Task: estimate the r²SCAN on r²SCAN+rVV10 geometries result for 2H-MoS2:Cl (P63/mmc, [Cl] = 5.8×10²⁰ cm⁻³, 1.56% of S sites) (bulk layered host, neutral dopants in periodic supercell geometry, lattice held at undoped r2SCAN+rVV10 values, site sym. m, w/o SOC) (remark: not checked against measurements; another form is close in energy, and other methods may prefer it; other states lie between the host-like edges).
Answer: computed doping-induced change in the separation of the host-like conduction and valence band edges -0.006 eV

Task: estimate the r2SCAN result for lattice diffusion of Cu in Ru (remark: this method missed its lab check).
Answer: Qd, including any defect formation 4.74 eV

Task: estimate the r²SCAN+rVV10 result for a polar Pca2_1 Hf0.5Zr0.5O2(001) slab between the Ti faces of two TiN(111) electrodes shorted together (8 cation planes thick, ordered alloy, rock-salt TiN strained to fit the film, abrupt single-domain model, polarization counted from cubic fluorite, with 1/2 O removed and 1/2 F added for each outermost cation at its top interface, at the top electrode) (remark: this method missed its lab check; includes any change in the interface's bonding).
Answer: n-type Schottky barrier for P away from the electrode relative to P toward it 0.15 eV and eff. screening length 0.013 angstrom

Task: estimate the r²SCAN with half a core hole result for an O atom (of a hydroxyl; neighbours Ga at 1.88 Å (which has 4 O), Ga at 1.96 Å (5 O); H at 0.982 Å; 0.98 Å from the defect) at interstitial H (charge +1; as a hydroxyl; nearest metals Ga at 2.5 Å, Ga at 2.5 Å, Ga at 2.7 Å, Ga at 2.9 Å and Ga at 3.1 Å) in Ga2O3 in the amorphous phase (1 eV line broadening, absolute energy scale set by the measured peak of ZnO) (remark: such values missed their lab check; a learned potential made the glass).
Answer: oxygen K-edge XAS onset (0.25 Mb cross-section threshold) 534.33 eV, centroid energy of the O K-edge absorption spectrum between 528 and 548 eV 540.81 eV, O K-edge XAS peak position (1st of 4 peaks) 536.2 eV, O K-edge photoabsorption peak location (no. 2 of 4) 539.7 eV, O K-edge absorption peak energy (3rd of 4 peaks) 543.7 eV and X-ray absorption peak energy Ep (O K edge, 4th of 4 peaks) 547.1 eV

Q: What does ωB97X-D3(BJ) give for the gas-phase proton-transfer reaction RhF6 + CH3OH → Rh(CH3O)F5 + HF (remark: a structure keeps a stray imaginary mode)?
A: The activation entropy at 298 K and 1 bar from separated reactants, quartet path is -111.9 J/(mol K) and the zero-point contribution to the activation enthalpy from separated reactants, quartet path is -9.5 kJ/mol.

Task: estimate the r²SCAN+rVV10 result for the band of the skeletal bend at CH bonded to two C (the 2nd highest in wavenumber of 3 such; one mode per cell) at the reacting site after the step N-H* + SiPh(OMe)3 → N-SiPh(OMe)2* + MeOH on (0001)-oriented β-Si3N4 with 6.0 NH2 and 6.0 NH surface species per nm² (cell area 1.5 nm²) (remark: such values missed their lab check in r2SCAN+rVV10; the product may have lower forms).
Answer: wave number (harmonic) 631 cm-1 and harmonic frequency of the deuterated isotopologue (D replacing H) 604 cm-1

Q: What does rev-vdW-DF2 give for a single Na adatom on Si(100)-(2×1), with one OH and one H on each dimer, and every OH on the same side of the row (remark: the same calculation in r2SCAN+rVV10 missed its lab check on barriers; a lower route may have been missed)?
A: The lowest hopping diffusion barrier is 0.492 eV and the second-lowest directional hopping barrier for surface diffusion is 0.873 eV.

Task: estimate the rev-vdW-DF2 result for monolayer BN on a polar monolayer of CuInP2Se6 (√7×√7 on 1×1 cells, rotated by 19°, the polar layer strained to fit, the polar layer's dipole away from BN, which lies on its side without the Cu) (remark: not checked against measurements; sensitive to the choice of valence shells).
Answer: interlayer cohesive energy 15.07 meV/Å^2 and interlayer distance between facing atomic planes 3.450 angstrom

Q: What does PBE0-D3(BJ) on r²SCAN+rVV10 geometries give for one He atom in amorphous SiOₓ with x = 1.75 (modelled as Si40O70) (at one cell's bottleneck, in a ring of 10 Si and 9 O atoms, centred 2.19 Å from the nearest atom of the undisturbed glass, closest contact He to O 2.36 Å) (remark: not checked against measurements; the glass is a bond-switching model)?
A: The permeation barrier (highest point on the lowest-barrier path through the glass, relative to the free gas) is 0.24 eV and the migration energy Em (deepest site to the peak of the lowest-barrier path across the glass) is 0.31 eV.

Q: What does harmonic transition-state theory on r²SCAN+rVV10//rev-vdW-DF2 give for the reaction Rh(acac)(CO)2* + O* → Rh(CO)2* + CH3C(O)2CHC(CH3)O* on Rh(100) (acac: acetylacetonate) (remark: the same calculation in rev-vdW-DF2 missed its lab check on barriers; only an estimate, as no saddle converged)?
A: The 200 °C forward rate constant per site at unit coverages, log10(k/s⁻¹) is -16.5, the 300 °C forward rate constant per site at unit coverages, log10(k/s⁻¹) is -11.3, the 400 °C forward rate constant per site at unit coverages, log10(k/s⁻¹) is -7.7 and the log10(k_rev/s⁻¹) at 300 °C, per site at unit coverages is -3.8.

Task: estimate the HSE06 result for a twofold-coordinated N with a dangling bond (bonded to two Si) near Si3N4/GaN interfaces on polar GaN faces (3.3 Å into the amorphous Si3N4 from interface 1, the Ga face, (0001), of GaN against Si3N4, total charge 0, reaction: N• + H2 → N-H + H) (remark: one path at one site in one model; not checked against measurements).
Answer: ETS − EIS 0.24 eV, reverse energy barrier 0.81 eV and total-energy change from initial to final state -0.57 eV

Task: estimate the PBE0-D3(BJ)//ωB97X-D3(BJ) result for the product complex of the gas-phase protolysis Rh(MeCp)(chd) + HBr → Rh(chd)Br + MeCpH (singlet; MeCpH: 1-methylcyclopentadiene, chd: 1,3-cyclohexadiene) (remark: not checked against measurements).
Answer: enthalpy change from the free reactants at 298 K -39.0 kJ/mol

Q: What does r2SCAN give for chlorine-doped cubic SrTiO3 (space group Pm-3m), 4.17% O-site substitution, 2.1×10²¹ cm⁻³ (periodic array of neutral dopants, at the undoped r2SCAN lattice, site symmetry 4/mmm) (remark: not checked against measurements; forms that distort the whole host were lower)?
A: The average bond length around Cl is 2.160 angstrom, the Cl off-center displacement is 0.00 angstrom and the mean undoped-host bond length at the substitution site is 1.953 angstrom.

Task: estimate the DD-PBE0 on HSE06 geometries result for nitrogen at the arsenic position adjacent to tin at the gallium position (NAs–SnGa) in zinc-blende gallium arsenide (F-43m) (charge 0, spin 1/2, about C3v symmetry, nucleus: Ga with 1 N at 2.03 Å and 3 As at 2.47 to 2.52 Å, 2.03 Å from the atom with the most spin, mean of 3 alike) (remark: a mean over unlike nuclei or directions; the isotropic part lacks core polarization).
Answer: ⁶⁹Ga isotropic hyperfine coupling 46.1 MHz and b(⁶⁹Ga) (axial hf term, A∥ = a + 2b) 3.52 MHz

Task: estimate the rev-vdW-DF2 result for the reaction Al(CH3CH(CH2)CH3)(iPr-amd)* → Al(iPr-amd)* + CH3CH(CH2)CH3* on Al/Cu-terminated θ-CuAl2(101) (iPr-amd: N,N'-diisopropylacetamidinate) (remark: this method missed its lab check).
Answer: activation energy from the adsorbed reactant 0.72 eV

Q: What does r²SCAN on HSE06 geometries give for a silicon antisite on the carbon site adjacent to vanadium at the silicon position in 4H-silicon carbide (4H polytype, charge 0, spin 1/2, on the quasi-cubic site of C and the quasi-cubic site of Si, about C1 symmetry, nucleus: C with 3 Si at 1.86 to 1.90 Å and 1 V at 1.90 Å, 1.9 Å from the atom with the most spin)?
A: The site spin magnetisation (Voronoi-cell integration) is -0.037 electrons.

Q: What does r²SCAN+rVV10 give for the band of the O-H stretch of OH bonded to Hf (one mode per cell) at the reacting site after the step Hf-O-H* + GaMe3 → Hf-O-GaMe2* + CH4 (earlier: HfCl4 binds at O-H and loses Cl as HCl, then H2O replaces the grafted group's Cl with OH, releasing HCl (three times)) on SiO2(101) (α-cristobalite, 4.9 single silanols/nm²) (cell area 1.6 nm²) (remark: such values missed their lab check in r2SCAN+rVV10; the product may have lower forms)?
A: The wave number (harmonic) is 3856 cm-1, the 0→1 transition wavenumber (Morse oscillator estimate) is 3670 cm-1 and the harmonic frequency of the deuterated isotopologue (D replacing H) is 2809 cm-1.

Q: What does r²SCAN on r²SCAN+rVV10 geometries give for 2H-MoTe2:Br (P63/mmc, [Br] = 4.1×10²⁰ cm⁻³, 1.56% of Te sites) (bulk layered, fixed cell of the undoped crystal (r2SCAN+rVV10), periodic neutral dopants, 3m site, SOC excluded) (remark: not checked against measurements; another form is close in energy, and other methods may prefer it)?
A: The electron–dopant coupling strength (RMS matrix element × cell volume, Δk = 0.89 Å⁻¹, 0.05 eV from the CB edge) is 43 eV Å³.

Task: estimate the r2SCAN result for aluminum at the yttrium position (AlY) in cubic yttrium oxide (Ia-3) (Y site surrounded by 6 O atoms averaging 2.28 Å away, m_tot(q = +2) = 2 μB, m_tot(q = +1) = 1 μB) (remark: one charge would lose its carrier to a band; this method missed its lab check).
Answer: (+/2+) defect level above the top of the valence band -0.03 eV and (+/2+) defect level below the bottom of the conduction band 4.70 eV

Q: What does LAK on r²SCAN geometries give for a Zn atom (bonded to 4 O at 1.91 to 2.06 Å) in amorphous In-Ga-Zn-O (In:Ga:Zn = 1:1:4) (non-defective cell, melt-quench realization 5) (remark: such values missed their lab check; a learned potential made the glass)?
A: The ⁶⁷Zn NQCC (C_Q) is -21.9 MHz.

Q: What does r2SCAN give for defect complex of C_O and H near the interface of amorphous HfO2 on amorphous InGa3Zn2O8 (in the amorphous HfO2, 0.1 Å away from interface 1) (remark: one site in one model; not checked against measurements)?
A: The binding energy Eb referenced to an isolated H atom, positive for a bound state, with the defect charge unchanged at -1 is 3.90 eV.

Task: estimate the optB88-vdW//rev-vdW-DF2 result for the surface reaction H2O* + I* → HI* + OH* on the Al-terminated NiAl(100) surface (remark: not checked against measurements).
Answer: reaction energy for separately adsorbed reactants and products 0.80 eV

Q: What does B2GP-PLYP-D3(BJ)//ωB97X-D3(BJ) give for the gas-phase dissociative electron attachment e⁻ + SeMe(NHtBu) → Se(NHtBu) + CH3⁻ (remark: not checked against measurements)?
A: The Eth (thermochemical, 0 K) is 2.22 eV.

Q: What does DD-PBE0 on HSE06 geometries give for substitutional silver (AgC) in cubic diamond (carbon) (charge -2, spin 1/2, about Cs symmetry, nucleus: C with 3 C at 1.47 to 1.49 Å and 1 Ag at 1.90 Å, 3.05 Å from the atom with the most spin, mean of 2 alike)?
A: The isotropic ¹³C hyperfine coupling constant is 5.40 MHz, the anisotropic ¹³C HFC A_aniso (A∥ = A_iso + 2A_aniso) is 8.89 MHz and the site spin magnetisation (Voronoi-cell integration) is 0.067 electrons.

Q: What does ωB97M-V//ωB97X-D3(BJ) give for the gas-phase dissociation NbCl5(SMe2)⁺ (in loosely held pieces) → NbCl4(SMe2)⁺ + Cl (remark: not checked against measurements; DFT may falsely share the charge between the ion's pieces)?
A: The ΔE of dissociation at 0 K is 1.30 eV.

Q: What does PBEsol ΔSCF on r²SCAN+rVV10 geometries give for a surface Al atom (bonded to 3 N, and to Cl of the adsorbate; 1.7 Å below the adsorbate-free surface's top heavy atom; one of 3 alike) beside intact adsorbed SiCl4 on AlN(0001) with 3/4 ML of F (1 ML = one per top-layer Al atom) (coverage = 1.00/nm2) (remark: its lab check passed, but had no case like this; the slab has an unscreened polarization field; the slab's own field lowers the top's lines by roughly 0.55 eV against the substrate's; at best metastable, as a reacted form is lower; a bond of the surface opens)?
A: The ΔBE(Al 2p3/2) vs. the substrate peak is 0.47 eV.

Q: What does HSE06 give for N on B's site in h-BN (P63/mmc) (at the measured lattice, charge +1, spin 1/2, about D3h symmetry, nucleus: N with 1 N at 1.38 Å and 2 B at 1.48 Å, 1.38 Å from the atom with the most spin, mean of 3 alike)?
A: The integrated p spin density inside the atomic PAW sphere is 0.065 electrons.

Task: estimate the r2SCAN result for MgZnO2 (Pmc21) with Zr on 6.25% of the Mg sites (1.3×10²¹ cm⁻³) (ordered alloy, periodic array of neutral dopants, at the undoped r2SCAN lattice, no spin-orbit coupling) (remark: not checked against measurements).
Answer: electron–dopant coupling strength (RMS matrix element × cell volume, Δk = 0.74 Å⁻¹, 1.26 eV from the CB edge) 44 eV Å³

Q: What does r²SCAN+rVV10 give for polar orthorhombic ZrO2 (space group 29) with cation-site Ho at 12.5% and compensating O vacancies on 3.12% of the O sublattice (zero stress, one Zr28Ho4O62 special quasirandom structure (SQS)) (remark: not checked against measurements; a more distorted form of the stress-free polar phase is lower)?
A: The lattice parameter a is 5.284 angstrom, the lattice constant b is 5.100 angstrom and the cell length c is 5.152 angstrom.

Q: What does rev-vdW-DF2 give for Hf(CH3O) adsorbed on the Hf/N-terminated HfN(100) surface?
A: The total net Bader charge summed over the adsorbate atoms is -0.02 e, the ΔΦ upon adsorption (1 adsorbate per 1.03 nm²) is -0.07 eV and the harmonic ν_max of the adsorbate is 2976 cm-1.

Task: estimate the ωB97M(2) with measured sublimation enthalpies and rev-vdW-DF2's formation energy of the solid result for the reaction Sc(Me-amd)Cp2(g) + 15/8 SiH2Cl2(g) → ScSi(s) + 5/2 CpH(g) + 7/8 SiHCl3(g) + 3/2 HCN(g) + 17/8 H2(g) + 1/4 N2(g) + 9/8 HCl(g) (Me-amd: N,N'-dimethylacetamidinate) (remark: the same calculation in ωB97M-V missed its lab check).
Answer: ΔrH(298 K) 6.02 eV

Task: estimate the r²SCAN+rVV10 result for polar orthorhombic (Pca21) Hf0.5Zr0.5O2 with Y on 6.25% of the cation sites and P on 6.25% of the cation sites (zero stress, single Hf14Zr14Y2P2O64 SQS, single domain, axis 1 ∥ long axis, axis 3 ∥ P (fluorite reference)) (remark: not checked against measurements).
Answer: C44 79 GPa, C55 68 GPa and C66 100 GPa